| compound | symmetry | case | method | remark | result |
|---|---|---|---|---|---|
| Hf3Sb | I-4 | r2SCAN-optimized geometry | LAK | - | ρλ along the a axis at constant λ 61.9 ×10⁻¹⁶ Ω m²; c-axis ρ₀λ figure of merit in the constant-mean-free-path approximation 29.1 ×10⁻¹⁶ Ω m²; ρ×λ figure of merit (constant mean free path, from the isotropic average of the conductivity tensor) 45.0 ×10⁻¹⁶ Ω m² |
| GaAu2Mg | P6_3/mmc | r2SCAN-optimized geometry | GGA-PBEsol | - | ρλ along the a axis at constant λ 11.3 ×10⁻¹⁶ Ω m²; c-axis ρ₀λ figure of merit in the constant-mean-free-path approximation 26.7 ×10⁻¹⁶ Ω m²; ρ×λ figure of merit (constant mean free path, from the isotropic average of the conductivity tensor) 14.0 ×10⁻¹⁶ Ω m² |
| RhHfGe | P-62m | r2SCAN-optimized geometry | HSE06 hybrid DFT | - | ρλ along the a axis at constant λ 27.1 ×10⁻¹⁶ Ω m²; c-axis ρ₀λ figure of merit in the constant-mean-free-path approximation 13.5 ×10⁻¹⁶ Ω m²; ρ×λ figure of merit (constant mean free path, from the isotropic average of the conductivity tensor) 20.3 ×10⁻¹⁶ Ω m² |
| Ir2Lu5 | C2/c | crystal structure from r²SCAN, cell edges b, c, a in order of increasing length | r2SCAN with spin–orbit coupling | - | ρ×λ figure of merit (constant mean free path, from the isotropic average of the conductivity tensor) 43.3 ×10⁻¹⁶ Ω m² |
| dhcp La | P6_3/mmc | r2SCAN-optimized geometry | r2SCAN meta-GGA | the structure isn't fully relaxed; the lattice has imaginary phonons at 295 K in one or more functionals | ρλ along the a axis at constant λ 13.2 ×10⁻¹⁶ Ω m²; c-axis ρ₀λ figure of merit in the constant-mean-free-path approximation 11.3 ×10⁻¹⁶ Ω m²; ρ×λ figure of merit (constant mean free path, from the isotropic average of the conductivity tensor) 12.5 ×10⁻¹⁶ Ω m² |
| SrCu4As2 | R-3m | r2SCAN structure | GGA-PBEsol | - | ρλ along the a axis at constant λ 23.8 ×10⁻¹⁶ Ω m²; c-axis ρ₀λ figure of merit in the constant-mean-free-path approximation 32.0 ×10⁻¹⁶ Ω m²; ρ×λ figure of merit (constant mean free path, from the isotropic average of the conductivity tensor) 26.0 ×10⁻¹⁶ Ω m² |
| orthorhombic Cu3Ge | - | a < b setting | LAK | not checked against measurements | ρλ along the a axis at constant λ 8.64 ×10⁻¹⁶ Ω m²; resistivity–mean free path product for transport along b, constant-λ approximation 9.30 ×10⁻¹⁶ Ω m²; c-axis ρ₀λ figure of merit in the constant-mean-free-path approximation 10.8 ×10⁻¹⁶ Ω m²; direction-averaged ρ₀λ product (constant mean free path approximation) 9.50 ×10⁻¹⁶ Ω m² |
| PtLuSi | Pnma | DFT-r2SCAN optimised structure, b_0 < a_0 < c_0 | LAK | - | ρλ along the a axis at constant λ 23.7 ×10⁻¹⁶ Ω m²; resistivity–mean free path product for transport along b, constant-λ approximation 10.5 ×10⁻¹⁶ Ω m²; c-axis ρ₀λ figure of merit in the constant-mean-free-path approximation 26.6 ×10⁻¹⁶ Ω m²; ρ×λ figure of merit (constant mean free path, from the isotropic average of the conductivity tensor) 17.2 ×10⁻¹⁶ Ω m² |
| tetragonal Mo5Si3 | - | r2SCAN-optimized geometry | r2SCAN with spin–orbit coupling | - | ρλ along the a axis at constant λ 15.4 ×10⁻¹⁶ Ω m²; c-axis ρ₀λ figure of merit in the constant-mean-free-path approximation 18.0 ×10⁻¹⁶ Ω m²; ρ×λ figure of merit (constant mean free path, from the isotropic average of the conductivity tensor) 16.2 ×10⁻¹⁶ Ω m² |
| L12 LuAl3 | - | - | r2SCAN meta-GGA | not checked against measurements | product of bulk resistivity and electron mean free path, ρ₀λ, for constant mean free path 13.2 ×10⁻¹⁶ Ω m² |
| La2C2Cl | C2/c | crystal structure from r²SCAN, cell edges b, c, a in order of increasing length | LAK | - | ρ×λ figure of merit (constant mean free path, from the isotropic average of the conductivity tensor) 40.8 ×10⁻¹⁶ Ω m² |
| RhBaGe3 | I4mm | r2SCAN-optimized geometry | HSE06 hybrid DFT | - | ρλ along the a axis at constant λ 23.2 ×10⁻¹⁶ Ω m²; c-axis ρ₀λ figure of merit in the constant-mean-free-path approximation 17.4 ×10⁻¹⁶ Ω m²; ρ×λ figure of merit (constant mean free path, from the isotropic average of the conductivity tensor) 20.9 ×10⁻¹⁶ Ω m² |
| L12 TiPt3 | Pm-3m | r2SCAN structure | r2SCAN meta-GGA | - | product of bulk resistivity and electron mean free path, ρ₀λ, for constant mean free path 36.2 ×10⁻¹⁶ Ω m² |
| A15 Mo3Si | - | - | TASK | not checked against measurements | product of bulk resistivity and electron mean free path, ρ₀λ, for constant mean free path 9.59 ×10⁻¹⁶ Ω m² |
| Sn3NiSr | I4mm | r2SCAN-optimized geometry | GGA-PBEsol | - | ρλ along the a axis at constant λ 17.5 ×10⁻¹⁶ Ω m²; c-axis ρ₀λ figure of merit in the constant-mean-free-path approximation 23.1 ×10⁻¹⁶ Ω m²; ρ×λ figure of merit (constant mean free path, from the isotropic average of the conductivity tensor) 19.0 ×10⁻¹⁶ Ω m² |
| Zn12Lu | I4/mmm | r2SCAN-optimized geometry | r2SCAN with spin–orbit coupling | - | ρλ along the a axis at constant λ 19.7 ×10⁻¹⁶ Ω m²; c-axis ρ₀λ figure of merit in the constant-mean-free-path approximation 11.0 ×10⁻¹⁶ Ω m²; ρ×λ figure of merit (constant mean free path, from the isotropic average of the conductivity tensor) 15.6 ×10⁻¹⁶ Ω m² |
| SrAg2Ge2 | I4/mmm | - | RPBE | not checked against measurements | ρλ along the a axis at constant λ 20.1 ×10⁻¹⁶ Ω m²; c-axis ρ₀λ figure of merit in the constant-mean-free-path approximation 11.1 ×10⁻¹⁶ Ω m²; direction-averaged ρ₀λ product (constant mean free path approximation) 15.8 ×10⁻¹⁶ Ω m² |
| MnP-type NiSi | - | - | TASK | not checked against measurements | ρλ along the a axis at constant λ 10.8 ×10⁻¹⁶ Ω m²; resistivity–mean free path product for transport along b, constant-λ approximation 13.4 ×10⁻¹⁶ Ω m²; c-axis ρ₀λ figure of merit in the constant-mean-free-path approximation 14.5 ×10⁻¹⁶ Ω m²; direction-averaged ρ₀λ product (constant mean free path approximation) 12.7 ×10⁻¹⁶ Ω m² |
| Au2CaSi2 | I4/mmm | r2SCAN-optimized geometry | LAK | - | ρλ along the a axis at constant λ 16.2 ×10⁻¹⁶ Ω m²; c-axis ρ₀λ figure of merit in the constant-mean-free-path approximation 13.0 ×10⁻¹⁶ Ω m²; ρ×λ figure of merit (constant mean free path, from the isotropic average of the conductivity tensor) 15.0 ×10⁻¹⁶ Ω m² |
| OsTa2B2 | P4/mnc | r2SCAN-optimized geometry | HSE06 hybrid DFT | - | ρλ along the a axis at constant λ 19.1 ×10⁻¹⁶ Ω m²; c-axis ρ₀λ figure of merit in the constant-mean-free-path approximation 17.0 ×10⁻¹⁶ Ω m²; ρ×λ figure of merit (constant mean free path, from the isotropic average of the conductivity tensor) 18.4 ×10⁻¹⁶ Ω m² |
| Pd4La3Ge4 | Immm | relaxed using the r2SCAN functional, a the shortest axis and c the longest | GGA-PBEsol | - | ρλ along the a axis at constant λ 12.0 ×10⁻¹⁶ Ω m²; resistivity–mean free path product for transport along b, constant-λ approximation 18.1 ×10⁻¹⁶ Ω m²; c-axis ρ₀λ figure of merit in the constant-mean-free-path approximation 25.9 ×10⁻¹⁶ Ω m²; ρ×λ figure of merit (constant mean free path, from the isotropic average of the conductivity tensor) 16.9 ×10⁻¹⁶ Ω m² |
| InAu2Zr2 | P4/mbm | r2SCAN-optimized geometry | r2SCAN with spin–orbit coupling | - | ρλ along the a axis at constant λ 32.1 ×10⁻¹⁶ Ω m²; c-axis ρ₀λ figure of merit in the constant-mean-free-path approximation 11.9 ×10⁻¹⁶ Ω m²; ρ×λ figure of merit (constant mean free path, from the isotropic average of the conductivity tensor) 20.5 ×10⁻¹⁶ Ω m² |
| La4B2CI5 | C2/m | crystal structure from r²SCAN, cell edges b, c, a in order of increasing length | r2SCAN with spin–orbit coupling | without dispersion, so weakly bound layers or chains may lie too far apart | ρ×λ figure of merit (constant mean free path, from the isotropic average of the conductivity tensor) 119 ×10⁻¹⁶ Ω m² |
| PtNbSi | Pnma | DFT-r2SCAN optimised structure, b_0 < a_0 < c_0 | r2SCAN meta-GGA | - | ρλ along the a axis at constant λ 25.2 ×10⁻¹⁶ Ω m²; resistivity–mean free path product for transport along b, constant-λ approximation 18.2 ×10⁻¹⁶ Ω m²; c-axis ρ₀λ figure of merit in the constant-mean-free-path approximation 17.7 ×10⁻¹⁶ Ω m²; ρ×λ figure of merit (constant mean free path, from the isotropic average of the conductivity tensor) 19.8 ×10⁻¹⁶ Ω m² |